{"compound": "AsGaInN(11-20) surface", "space_group": "#160", "system": "3.8 Å film", "method": "WC", "ionization potential (IP) [eV]": 5.32}
{"compound": "As3BiCa3P2Zn6", "space_group": "#157", "method": "PBE", "formation energy from the elements [eV per atom]": -0.59}